[HSE06 hybrid DFT] ZrPdGe (zirconium palladium germanide) in No. 11: DOS near EF (about ±0.4 eV) = 0.234 states/eV per atom
[DFT (PBEsol)] CoSnPb intermetallic in No. 127: DOS near EF (about ±0.4 eV) = 0.743 states/eV per atom
[HISS] PtCu6Zn intermetallic in No. 187, cadmium substitutional on copper (site 1 of 2), 1 in 18: DOS near EF (about ±0.4 eV) = 0.260 states/eV per atom
[DFT (PBEsol)] Ba2Pt4Ga3Sb (barium platinum gallium antimonide) in No. 21, strontium substitutional on barium, 1 in 6: DOS near EF (about ±0.4 eV) = 0.423 states/eV per atom
[DFT (PBEsol)] Sn5HgSe6 (tin mercury selenide) in No. 12: DOS near EF (about ±0.4 eV) = 0.309 states/eV per atom
[HSEsol] Pd4Ge (palladium germanide) in No. 65, neutral hydrogen at an interstitial site, 30-atom cell: DOS near EF (about ±0.4 eV) = 0.304 states/eV per atom
[optB86b-vdW] La2PtPdP2 in P-6m2, Se substituting for P (next to 3 Pd), 1 in 8: DOS near EF (about ±0.4 eV) = 0.491 states/eV per atom
[DFT-LDA] Pt3S2Se2Te2 in No. 156: DOS near EF (about ±0.4 eV) = 0.338 states/eV per atom